First-principles data

According to r2SCAN+rVV10 + SOC, Si_W+V_S defect complex in free-standing 2H-WS2 single layer (remark: such values missed their lab check) has a transition level above valence band (-1/-2) of 2.27 eV, a transition level below conduction band (-1/-2) of -0.56 eV and a transition level relative to the vacuum level (-1/-2) of -3.46 eV.
At the HSE06 level, chlorine substituting for oxygen in amorphous InGaZnO4 with a low density of 5.53 g/cm³ (O site, original bond lengths 1.85 Å (Ga), 1.93 Å (Zn), 2.14 Å (In)) (remark: a learned potential made the glass; not checked against measurements; one site in one model; one of its charges may have a lower form; the ion has left its site, so it's more like an interstitial near a neutral vacancy; includes a lasting rearrangement of the glass) shows a transition level below conduction band (+1/-1) of -0.36 eV.
According to HSE06, Os at the Al position in corundum (aluminium oxide) (charge +3, spin 1, about C1 symmetry, nucleus: Al with 6 O at 1.79 to 2.10 Å, 2.92 Å from the atom with the most spin) has a quadrupole coupling eQVzz/h of ²⁷Al of -4.34 MHz, a field-gradient asymmetry η of 0.43, a net spin on the atom (in its Voronoi cell) of 0.004 electrons, a net s spin on the atom (in its PAW sphere) of 0.002 electrons and a net p spin on the atom (in its PAW sphere) of 0.002 electrons.
At the PBEsol on rescaled r2SCAN geometries level, the pair of substitutional Ga on the Si site and off-centre substitutional O on the Ni site in orthorhombic nickel monosilicide (NiSi) in No. 62 (MnP prototype, 96-site cell, pair distance d = 2.95 Å vs 2.26 Å between their ideal sites, no host neighbors in common, O 3-fold coordinated by Si) (remark: not checked against measurements; may include binding to the vacancy beside O) shows a binding energy (positive if they attract) of 0.183 eV.
According to DD-r2SCAN, a Ga–Sn defect pair (Ga_Si–Sn_Si) in elemental silicon-I (total magnetization (μB): 1 for q = 0, 0 for q = -1) (remark: the pair isn't bound at some charges; from an extrapolated curve; such values missed their lab check) has a relaxation energy (charge 0, from the geometry of charge -1) of 0.10 eV and a Huang Rhys factor (charge 0, from the geometry of charge -1) of 4.5.
At the ωB97X-D3(BJ) level, the gas-phase ligand exchange RhF6 + SiH3N(CH3)2 → Rh(N(CH3)2)F5 + SiH3F shows a Rh-F distance (reacting bond in the first reactant) of 1.81 Å, a Rh-F Mayer bond order (reacting bond in the first reactant) of 0.90, a Hirshfeld charge on the Rh in the first reactant of 1.05 e, a Si-N distance (reacting bond in the second reactant) of 1.72 Å, a Si-N Mayer bond order (reacting bond in the second reactant) of 1.11 and a Hirshfeld charge on the Si in the second reactant of 0.34 e.
According to HISS, interstitial C in monoclinic ZrO2 in P21/c (net spin 1 μB at charge +1 and 0 μB at charge 0) (remark: one charge is never the lowest (negative U); such values missed their lab check) has a vertical emission energy if radiative (electron capture at charge +1) of 0.33 eV and a vertical photoionization energy (electron release from charge 0) of 3.33 eV.
At the optB88-vdW//rev-vdW-DF2 level, CNH adspecies on the Al termination of Ni2Al3(10-11) (remark: the same calculation in rev-vdW-DF2 missed its lab check) shows a formation energy (against CH4(g), NH3(g) and H2(g)) of 1.29 eV.
At the LDA level, layered hexagonal phase of ZnO with a calcium cation fraction of 8.33%, constrained to stay flat (lattice-matched in plane to wurtzite (0001), biaxially strained by +1%, one SQS supercell (Zn44Ca4O48)) (remark: not checked against measurements) shows an energy relative to the wurtzite film of 185.8 meV per formula unit.
At the r2SCAN level, a C vacancy near the interface of nitrided SiO2 on the polar faces of 4H-SiC (3.2 Å into the 4H-SiC from interface 2, the C face, (000-1), of 4H-SiC against nitrided SiO2, at a site bonded to 4 Si) (remark: one site in one model; includes a wider rearrangement of the stack; the carrier is trapped on other atoms nearby; involves a charge that breaks a bond of the interface's own; not converged with the cell's size; the same calculation in HSE06 missed its lab check) shows an effective correlation energy U (charge +1) of 0.39 eV.
According to HISS, a near-interface Ge vacancy in Al2O3/Ge(001) (3.3 Å into the Ge from interface 1, upper (001) face of Ge against Al2O3, site bonded to 4 Ge, EF at the Ge VBM, vs. Ge) (remark: one site in one model; not converged with the cell's size; not checked against measurements) has a formation energy (charge -2) of 3.69 eV, a formation energy (charge -3) of 4.58 eV and a formation energy (charge -4) of 5.82 eV.
According to r2SCAN, an O atom (bonded to 2 In and 1 Ga; to 2 In and 2 Ga without the defect; 2.38 Å from the defect) at an O vacancy holding one H (charge +1; as H on metal; the missing O was bonded to 3 Ga; nearest metals Ga at 2.0 Å, Ga at 2.1 Å, Ga at 2.2 Å, In at 3.5 Å and In at 3.7 Å) in amorphous In-Ga mixed oxide with a molar In-to-Ga ratio of 1:5 (remark: not checked against measurements; a learned potential made the glass; without the cell's charged background, about 0.2 eV higher per unit of positive charge; with the core hole its sign may differ) has an initial-state O 1s binding-energy shift (relative to its element's mean in the defect-free film) of -0.17 eV and an initial-state O 1s binding-energy shift (relative to the same atom without the defect) of -0.08 eV.
At the RPBE//rev-vdW-DF2 level, SiH4 adsorbed on Rh(211) precovered with 5.6 Cl per nm² (1.07 nm² cell) (remark: the same calculation in rev-vdW-DF2 missed its lab check on clean surfaces; an adsorbed state may be short-lived; only a state on top of the layer, and a chemisorbed one may have been missed; it may split as it lands) shows an adsorption energy (negative if bound) of 0.12 eV.
According to r2SCAN+rVV10, the band of the antisymmetric C-H stretch of CH3 bonded to Si (6 modes per cell) at the reacting site after the step S-H* + SiMe3(NMe2) → S-SiMe3* + HNMe2 on Ge(100)-(2×1) surface made up of H–Ge–Ge–SH dimers with all SH groups on one side of the row (A_cell = 1.3 nm²) (remark: the product may have lower forms) has a harmonic wavenumber of the band's lowest mode of 3093 cm-1 and a harmonic wavenumber of the band's highest mode of 3115 cm-1.
According to HSE06 on r2SCAN geometries, an O atom (neighbours Ga at 1.87 Å (which has 4 O), Ga at 1.88 Å (4 O), Zn at 2.06 Å (4 O), In at 2.35 Å (6 O); 3.94 Å from the defect) at an O vacancy holding one H (charge +1; as H on metal; the missing O was bonded to 1 In and 2 Ga; nearest metals Ga at 1.7 Å, Ga at 2.2 Å, In at 2.3 Å, In at 3.0 Å and Zn at 3.4 Å) in amorphous oxide with a metal composition of In:Ga:Zn = 2:1:1 (remark: such values missed their lab check; a learned potential made the glass) has a quadrupole coupling C_Q of ¹⁷O of -2.74 MHz and a field-gradient asymmetry η of 0.44.
At the harmonic transition-state theory on optB88-vdW//rev-vdW-DF2 level, the reaction AlH2(Me-amd)* → AlH(Me-amd)* + H* on Al/Cu-terminated θ-CuAl2(101) (Me-amd: N,N'-dimethylacetamidinate) (remark: the same calculation in rev-vdW-DF2 missed its lab check on barriers; no saddle, as the path falls straight to the products) shows a log10 of the forward rate constant in s⁻¹ (200 °C) of 11.8, a log10 of the forward rate constant in s⁻¹ (300 °C) of 12.2, a log10 of the forward rate constant in s⁻¹ (400 °C) of 12.4, a log10 of the backward rate constant in s⁻¹ (300 °C, per site at unit coverages) of 9.7 and a log10 of the reaction probability per collision from the gas (300 °C) of 0.0.
According to HSE06, Li on Al's site in Al2SbAs in P-4m2 (an ordered alloy) (remark: may be too deep) has a zero phonon line (hole capture at charge -2) of 0.71 eV, a relaxation energy (hole capture at charge -2) of 0.19 eV, a mean phonon energy (hole capture at charge -2) of 37 meV, a lower bound on the Huang Rhys factor (hole capture at charge -2) of 5.2, a classical barrier to nonradiative capture (hole capture at charge -2) of 0.35 eV and an emission peak if radiative (hole capture at charge -2) of 0.52 eV.
According to PBEsol ΔSCF on r2SCAN+rVV10 geometries, a C atom (in C5H7O; bonded to 2 C, and to 3 Ti of the surface) of reacted acetylacetone (enol) (split into C5H7O (on Ti), O (on Ti) and H (on Ti)) on pristine Ti(0001) (adsorbate coverage of 0.84 per nm²) (remark: not checked against measurements; other products may be lower) has a core-level C 1s binding-energy shift (relative to C bonded to O and 2 C in gaseous Hacac, 1.25, 1.43 and 1.50 Å from its heavy neighbours, after adding the adsorbate-free surface's work function) of -4.53 eV.
According to rev-vdW-DF2, the reaction ScCp2Cl* + H* → ScCp2* + HCl* on Al/Sc-terminated Al3Sc(111) precovered with 10.3 H per nm² (lateral cell area: 2.03 nm²) (remark: the saddle has no imaginary mode on a rigid slab) has a Sc-Cl distance in the transition state (breaking bond) of 3.02 Å, a Cl-H distance in the transition state (forming bond) of 1.38 Å, a net Bader charge on the adsorbate in the transition state of 0.35 e and a zero-point correction to the forward barrier of -0.02 eV.
At the PBEsol on r2SCAN geometries level, W on Al's site in NbAl3 in I4/mmm (the lowest of the inequivalent sites) (remark: not checked against measurements) shows a solution energy (against bulk W and bulk Al) of 2.31 eV.
At the r2SCAN level, interstitial Mn diffusion in hexagonal molybdenum monocarbide (MoC) in No. 187 shows a Bader charge of Mn (at the transition state) of 0.20 e, a magnetic moment of Mn (at the transition state) of 0.79 μB, a relaxation volume (at the transition state) of 13.3 Å³, a shortest Mn-C distance (at the transition state) of 1.95 Å and a shortest Mn-Mo distance (at the transition state) of 2.17 Å.
At the HSE06-D3(BJ)//r2SCAN+rVV10 level, the ligand transfer F* + Htfac → tfac* + HF (tfac = trifluoroacetylacetonate), which hands tfac to a top Li atom (originally bonded to 5 F) on (100) LiF surface (A = 1.18 nm² per surface cell) (remark: r2SCAN+rVV10 missed its lab check on barriers; a higher saddle may lie on the way; a lower path may exist; the barrier may be largely the molecule's release from another site; the saddle may be that of another motion) shows an activation barrier (from the adsorbed state) of 1.92 eV, a transition-state energy (relative to the separated reactants) of 1.14 eV and a reverse barrier (from the adsorbed products) of 0.19 eV.
According to ωB97M-V with measured sublimation enthalpies, the reaction Ir(hfac)(CO)2(g) + 5/2 O3(g) → Ir(s) + CF3CHO(g) + 3/2 CF2O(g) + 1/2 CO2(g) + 3 CO(g) + 5/2 O2(g) (hfac: hexafluoroacetylacetonate) (remark: this method missed its lab check) has a reaction enthalpy at 298 K of -8.17 eV.
According to r2SCAN+rVV10, a surface Mo atom (bonded to H and 10 Mo; level with the adsorbate-free surface's top heavy atom; one of 2 alike) beside the adsorbed product of the step B2H6 → H* + B2H5* (B2H6 dissociates at its B-H bond) on pristine Mo(110) (adsorbate coverage of 0.89 per nm²) (remark: the product may have lower forms) has a bond length Mo-H of 2.00 Å, a shortest bond length Mo-Mo of 2.66 Å and a longest bond length Mo-Mo of 3.14 Å.